Simulation summary

formula	space group	system	theory	remark	result
AlH4Li	P-43m	+1.5% biaxial strain parallel to (110), zero out-of-plane strain	PBE	-	strain-induced change in total energy 0.790 meV/atom; average in-plane stress (σ_xx + σ_yy)/2 (tensile > 0) 0.722 GPa
MgSb4Zn5	P-42m	pressure: 3 GPa	SevenNet-0 (machine-learned potential)	-	V/N 25.0 Å³ per atom
Be2MgN2	P-3m1	-	CHGNet 0.3.0 (machine-learned potential)	-	elastic stiffness c44 95.81 GPa; isotropic Poisson ratio (VRH) 0.271; isotropic aggregate V_P 10.07 km/s; transverse sound velocity v_t of the polycrystalline aggregate 5.644 km/s; Debye temperature from elastic wave velocities 945.5 K
O4SiSn	Pc	-	r²SCAN	-	calculated E_g^dir 3.309 eV
Ag3Li	P6_3/mmc	+1% (0001) biaxial strain	PBEsol	-	V/N 16.2 Å³ per atom
AgBr4KPd	Pmmm	-	LDA	without LO-TO splitting	highest optical phonon frequency at Γ 271 cm^-1
double perovskite CrFeLa2O6	R-3	-	AM05	not the ground state	D(E) averaged from about 0.2 eV below to about 0.2 eV above E_F 0.659 states/eV per atom; spin polarization near the Fermi level 13.10 %; maximum local spin moment 3.818 μB
Cd3O4Zn	Pm-3m	-	PBE	-	V/N 12.9 Å³ per atom